First-principles data

transition-state theory on r2SCAN+rVV10 predicts that a V adatom on Mo(110) (remark: this method missed its lab check on barriers; functionals disagree on its spin) has a hopping rate per path in the easiest direction at 25 °C of 390000 s⁻¹, a hopping rate per path in the easiest direction at 100 °C of 9.5e+06 s⁻¹, a hopping rate per path in the easiest direction at 250 °C of 3.6e+08 s⁻¹ and a hopping rate per path in the easiest direction at 400 °C of 2.8e+09 s⁻¹.

transition-state theory on PBEsol with r2SCAN+rVV10's prefactor predicts that Ti_1/α-Al<sub>2</sub>O<sub>3</sub>(0001) (adatom on the bare support) (remark: the same calculation in r2SCAN+rVV10 missed its lab check on barriers) has a hopping rate per path in the easiest direction at 25 °C of 1.2e-05 s⁻¹, a hopping rate per path in the easiest direction at 100 °C of 0.043 s⁻¹, a hopping rate per path in the easiest direction at 250 °C of 510 s⁻¹ and a hopping rate per path in the easiest direction at 400 °C of 92000 s⁻¹.